formula & space group & theory & average electron effective mass [m_e] & lab value \\
\hline
BeRb2GeBr6 & R3 & r2SCAN+rVV10 & 0.49 & - \\
MoMgF5 & P2_1/c & r2SCAN+U & 2.00 & - \\
HfFe2F8 & I-42m & r2SCAN+U & 5.00 & - \\
Na3SiS3 & P2_1/c & r2SCAN meta-GGA & 0.55 & - \\
LaHCl2 & R3m & r2SCAN+rVV10 & 4.80 & - \\
C10H11NO2 & P2_1 & r2SCAN+rVV10 & 7.10 & - \\
BaYCrO4 & Pnma & r2SCAN+U & 5.20 & - \\
ordered SrTe0.2Se0.8 & I4/m & r2SCAN+rVV10 & 0.39 & - \\
MnCd4Te5 & I-4 & r2SCAN+rVV10 & 0.17 & - \\
Co3O5B & Pbam & r2SCAN+U & 1.80 & - \\
Mg6SeS5 & C2/m & r2SCAN meta-GGA & 0.35 & - \\
EuKBr3 & Cmcm & r2SCAN+rVV10 & 0.71 & - \\
ZrAgNaCl6 & P-31c & r2SCAN+rVV10 & 5.50 & - \\
CrSr2O5 & C2/m & r2SCAN meta-GGA & 11.00 & - \\
GdNHBr & P63mc & r2SCAN+rVV10 & 29.00 & - \\
Fr2CuMnCl6 & I4/mmm & r2SCAN+U+rVV10 & 1.00 & - \\
Cs2OsCl5F & I4mm & r2SCAN+rVV10 & 36.00 & - \\
FeNiRb2S4 & Fddd & r2SCAN+rVV10 & 2.10 & - \\
AgScZrSe4 & Imma & r2SCAN+rVV10 & 0.33 & - \\
RbTlCu2I4 & I222 & r2SCAN+rVV10 & 2.50 & - \\
YSe3O9 & Cc & r2SCAN meta-GGA & 25.00 & - \\
ScMnMgS4 & C2/c & r2SCAN meta-GGA & 0.83 & - \\
NaLi2SbCl8 & P-1 & r2SCAN+rVV10 & 2.20 & - \\
CdSb-type zinc monoantimonide & - & r2SCAN+rVV10 & 0.07 & electron mass = 0.15 m_e (density-of-states) \\